Simulation summary

formula, case, theory, remark, result
unsupported (101) nanosheet comprising 8 cationic layers of orthorhombic Pca21-HfO2, "polar axis c, with 1 × (F⁻ added on the positive face and H⁺ added on the negative face) per 36 Å² cell", LDA on r2SCAN+rVV10 geometries, not checked against measurements, "surface energy (mean of both faces, relative to the crystal and free HF at 0 K) 1.34 J/m²; energy relative to the bulk monoclinic (P21/c) phase and free HF at 0 K 428.1 meV per cation; energy of the crystal that it was cut from relative to the bulk monoclinic (P21/c) phase 48.6 meV per cation; energy change from the bare film (per pair of charges put on the faces, taking up HF, negative if favorable) -3.951 eV"
"freestanding Hf0.5Zr0.5O2 membrane with (110) faces and 8 cation layers, derived from the monoclinic P21/c polymorph", "Hf and Zr in alternate planes, with 1 × (O replaced by 2 F) on each face per 38 Å² cell", one-shot HSE06 on r2SCAN+rVV10 orbitals and geometries, not checked against measurements, "surface energy (mean of both faces, relative to the crystal and free HF and H2O at 0 K) 0.30 J/m²; energy relative to the bulk monoclinic (P21/c) phase and free HF and H2O at 0 K 89.2 meV per cation; energy of the crystal that it was cut from relative to the bulk monoclinic (P21/c) phase 0.1 meV per cation; energy change from the bare film (per O replaced by 2 F, taking up HF and giving off H2O, negative if favorable) -2.728 eV; change in ionisation energy from the bare film (from the bulk band edge, mean of both faces) 2.26 eV"